First-principles data

DFT-HSE06 gives a neutral Bi-site vacancy in rhombohedral BiLiO6Sc2 in R3 (supercell of 40 atoms) an average outward movement of the atoms coordinating the defect site of 0.232 Å and a largest displacement magnitude among host-lattice atoms of 0.374 Å.
DFT-r2SCAN gives a neutral C-site vacancy (site 2 of 3) in trigonal C3Si5 in P3m1 (supercell of 32 atoms) an average outward movement of the atoms coordinating the defect site of -0.275 Å and a largest displacement magnitude among host-lattice atoms of 1.204 Å.
DFT-r2SCAN predicts that a neutral Au-site vacancy in hexagonal AuBa4Rh2Zn in P-6m2 (supercell of 32 atoms) has an average outward movement of the atoms coordinating the defect site of -0.999 Å and a largest displacement magnitude among host-lattice atoms of 0.999 Å.
DFT-r2SCAN gives a neutral Te-site vacancy (site 3 of 5) in tetragonal La4SbTe7 in P-4m2 (supercell of 24 atoms) an average outward movement of the atoms coordinating the defect site of 0.008 Å and a largest displacement magnitude among host-lattice atoms of 0.060 Å.
DFT-r2SCAN gives a neutral P-site vacancy (next to 2 Al and 2 Ga) in orthorhombic AlGa3P2Sb2 in Amm2 (supercell of 32 atoms) an average outward movement of the atoms coordinating the defect site of -0.299 Å and a largest displacement magnitude among host-lattice atoms of 0.572 Å.
DFT-r2SCAN predicts that a neutral Ir-site vacancy (11-fold site) in rhombohedral Ir3Mg2Ta2 in R-3m (supercell of 28 atoms) has an average outward movement of the atoms coordinating the defect site of -0.009 Å and a largest displacement magnitude among host-lattice atoms of 0.132 Å.
DFT-r2SCAN gives a neutral O-site vacancy in orthorhombic ClHMnO in Cmc21 (supercell of 32 atoms) an average outward movement of the atoms coordinating the defect site of -1.085 Å and a largest displacement magnitude among host-lattice atoms of 1.085 Å.
DFT-r2SCAN gives a neutral Ru antisite on the P site in trigonal P2Ru3 in P-3m1 (supercell of 30 atoms) an average outward movement of the atoms coordinating the defect site of 0.089 Å and a largest displacement magnitude among host-lattice atoms of 0.175 Å.
r²SCAN+rVV10 gives a neutral Cl-site vacancy (site 2 of 3) in triclinic Cl3HMn in P-1 (supercell of 30 atoms) (remark: not the ground state) an average outward movement of the atoms coordinating the defect site of -0.104 Å and a largest displacement magnitude among host-lattice atoms of 0.220 Å.
DFT-PBEsol predicts that a neutral Pd vacancy (site 5 of 5) in TaFePd14 in P4/mmm (32-atom cell) has an average outward movement of the atoms coordinating the defect site of -0.046 Å and a largest displacement magnitude among host-lattice atoms of 0.116 Å.
DFT-r2SCAN gives a neutral Pt antisite on the Ge site (site 1 of 3) in tetragonal AgCa2Ge4Pt3 in P-4m2 (supercell of 30 atoms) an average outward movement of the atoms coordinating the defect site of 0.134 Å and a largest displacement magnitude among host-lattice atoms of 0.141 Å.
DFT-r2SCAN predicts that a neutral P-site vacancy (site 1 of 4) in trigonal Al3NP2 in P3m1 (supercell of 48 atoms) has an average outward movement of the atoms coordinating the defect site of 0.179 Å.
DFT-r2SCAN gives a neutral Cu vacancy in CuGa2Te4 in I-42m (35-atom cell) an average outward movement of the atoms coordinating the defect site of -0.443 Å and a largest displacement magnitude among host-lattice atoms of 0.727 Å.
DFT-r2SCAN gives a neutral Au vacancy (site 3 of 3) in Mg2Sc2Au3Zn in P-4m2 (32-atom cell) an average outward movement of the atoms coordinating the defect site of -0.024 Å and a largest displacement magnitude among host-lattice atoms of 0.035 Å.
DFT-r2SCAN predicts that a neutral Rh antisite on the Nb site in cubic MnNb6Rh in Pm-3 (supercell of 32 atoms) has an average outward movement of the atoms coordinating the defect site of -0.016 Å and a largest displacement magnitude among host-lattice atoms of 0.091 Å.
DFT-r2SCAN predicts that a neutral In antisite on the P site (site 5 of 5) in monoclinic ordered In0.4Al0.6P in Cm (supercell of 30 atoms) has an average outward movement of the atoms coordinating the defect site of 0.237 Å and a largest displacement magnitude among host-lattice atoms of 0.269 Å.
DFT-r2SCAN gives a neutral Zn antisite on the Ti site in tetragonal Pd4Ti4Zn in I4/mmm (supercell of 27 atoms) an average outward movement of the atoms coordinating the defect site of -0.004 Å and a largest displacement magnitude among host-lattice atoms of 0.116 Å.
DFT-PBEsol predicts that a neutral Ag-site vacancy (site 1 of 2) in orthorhombic Ag3SiTe4 in Pmn21 (supercell of 32 atoms) has an average outward movement of the atoms coordinating the defect site of -0.261 Å and a largest displacement magnitude among host-lattice atoms of 0.436 Å.
DFT-r2SCAN gives a neutral Ca vacancy in Ca2Mg3La in P4/mmm (72-atom cell) an average outward movement of the atoms coordinating the defect site of -0.449 Å and a largest displacement magnitude among host-lattice atoms of 0.453 Å.
DFT-PBEsol gives a neutral In antisite on the Sn site (next to 3 Cu) in trigonal AuCuIn2Sn4 in P3m1 (supercell of 32 atoms) an average outward movement of the atoms coordinating the defect site of 0.024 Å and a largest displacement magnitude among host-lattice atoms of 0.056 Å.
DFT-r2SCAN gives a neutral Ga antisite on the Sb site (site 4 of 4) in triclinic As2GaIn5Sb4 in P1 (supercell of 36 atoms) an average outward movement of the atoms coordinating the defect site of -0.159 Å and a largest displacement magnitude among host-lattice atoms of 0.259 Å.
DFT-r2SCAN gives a neutral Pt-site vacancy (next to 2 Ir and 10 Pt) in cubic IrPt7 in Fm-3m (supercell of 32 atoms) an average outward movement of the atoms coordinating the defect site of -0.070 Å and a largest displacement magnitude among host-lattice atoms of 0.096 Å.
DFT-r2SCAN gives a neutral K vacancy (site 1 of 2) in K2YBiS4 in P2/m (32-atom cell) an average outward movement of the atoms coordinating the defect site of 0.048 Å and a largest displacement magnitude among host-lattice atoms of 0.096 Å.
DFT-r2SCAN gives a neutral As-site vacancy in rhombohedral Ag3As2CsRb2 in R-3m (supercell of 32 atoms) an average outward movement of the atoms coordinating the defect site of 0.002 Å and a largest displacement magnitude among host-lattice atoms of 0.297 Å.
DFT-r2SCAN predicts that a neutral B-site vacancy (4-fold site) in rhombohedral B6ClK3O10 in R3m (supercell of 60 atoms) has an average outward movement of the atoms coordinating the defect site of 0.231 Å and a largest displacement magnitude among host-lattice atoms of 0.480 Å.
r²SCAN+D3(BJ) gives a neutral In-site vacancy (next to 1 Ga, 1 Se and 2 Te) in monoclinic GaIn3Se2Te2 in Pm (supercell of 32 atoms) an average outward movement of the atoms coordinating the defect site of -0.420 Å and a largest displacement magnitude among host-lattice atoms of 1.728 Å.
DFT-r2SCAN predicts that a neutral vanadium antisite on the Al site (next to 7 Fe and 7 V) in rhombohedral Al2Fe3V3 in R3m (supercell of 32 atoms) (remark: doubtful: a label or description may not fit the structure that was computed) has an average outward movement of the atoms coordinating the defect site of -0.013 Å.
DFT-r2SCAN predicts that a neutral Si-site vacancy (site 8 of 8) in triclinic CSi8Sn in P1 (supercell of 30 atoms) (remark: doubtful: the result may have an error that comes from the set-up or the analysis) has an average outward movement of the atoms coordinating the defect site of 0.344 Å.
DFT-r2SCAN gives a neutral Zr vacancy (site 2 of 5) in Mg3HfZr12 in P4/mmm (32-atom cell) an average outward movement of the atoms coordinating the defect site of -0.041 Å and a largest displacement magnitude among host-lattice atoms of 0.145 Å.
DFT-r2SCAN predicts that a neutral As-site vacancy (site 3 of 6) in monoclinic As6GaIn6N in Cm (supercell of 42 atoms) has an average outward movement of the atoms coordinating the defect site of -0.243 Å and a largest displacement magnitude among host-lattice atoms of 0.462 Å.
DFT-PBEsol gives a neutral Co antisite on the Al site (site 2 of 3) in tetragonal Al3CoNi2 in P4/mmm (supercell of 48 atoms) an average outward movement of the atoms coordinating the defect site of -0.018 Å and a largest displacement magnitude among host-lattice atoms of 0.064 Å.
DFT-r2SCAN gives a neutral Ta antisite on the Mo site in triclinic C3Mo2Ta2 in P-1 (supercell of 28 atoms) an average outward movement of the atoms coordinating the defect site of -0.004 Å and a largest displacement magnitude among host-lattice atoms of 0.036 Å.